Calculated properties

Calculations on InTlSiF6 (P3m1, no. 156) with r²SCAN yield a basal-plane hole effective mass of 2.6 m₀ and a c-axis hole effective mass of 26 m₀.
With r²SCAN+rVV10, we obtain for ULi2I6 (P-31m, no. 162) a basal-plane hole effective mass of 11 m₀ and a c-axis hole effective mass of 16 m₀.
With r²SCAN+U, we obtain for Pb2MnUO6 (C2/m) a b-axis hole mass m_h,b of 1.4 m₀, a valence-band hole effective mass at an angle of 3° to c of 1.7 m₀ and an effective mass of holes at 3° to the bc-plane normal of 11 m₀.
With r²SCAN+rVV10, we obtain for C10H10O2S2 (P21, no. 4) a valence-band hole effective mass at an angle of 2° to a of 1.4 m₀, a b-axis hole mass m_h,b of 8.8 m₀ and a hole effective mass m_h* at 2° from the (001) normal of 16 m₀.
Calculations on Pb2CdMgRb4 (C2/m, no. 12) with r²SCAN yield a b-axis hole mass m_h,b of 0.65 m₀, a hole effective mass m_h* at 18° from the (001) normal of 1.4 m₀ and a valence-band hole effective mass at an angle of 18° to a of 3.8 m₀.
With r²SCAN+U, we obtain for CoLi6Br6Cl2 (R-3m, no. 166) a basal-plane hole effective mass of 1.8 m₀ and a c-axis hole effective mass of 1.8 m₀.
With r²SCAN+rVV10, we obtain for Rb2CaCeS4 (P2/m) an effective mass of holes at 18° to the bc-plane normal of 0.90 m₀, a b-axis hole mass m_h,b of 1.4 m₀ and a valence-band hole effective mass at an angle of 18° to c of 2.4 m₀.
Calculations on Pb2CsO4 (R3m, no. 160) with r²SCAN yield a basal-plane hole effective mass of 14 m₀ and a c-axis hole effective mass of 6.7 m₀.
Calculations on C16H20CoN14 (P-1, no. 2) with r²SCAN+rVV10 yield a hole eff. mass (8° from [101]) of 11 m₀ and a hole eff. mass (15° from [11−1]) of 48 m₀.
Calculations on Sc2Zr8O19 (P-4m2) with r²SCAN yield a basal-plane hole effective mass of 7.1 m₀ and a c-axis hole effective mass of 5.5 m₀.
Calculations on C12H30I4N2 (C2/m) with r²SCAN+rVV10 yield a hole eff. mass (32° from [10−1]) of 7.1 m₀, a hole eff. mass (33° from [101]) of 10 m₀ and a b-axis hole mass m_h,b of 21 m₀.
With r²SCAN+rVV10, we obtain for Cs2TlInCl4 (P2/m) a b-axis hole mass m_h,b of 2.2 m₀, a valence-band hole effective mass at an angle of 8° to c of 3.2 m₀ and an effective mass of holes at 8° to the bc-plane normal of 3.9 m₀.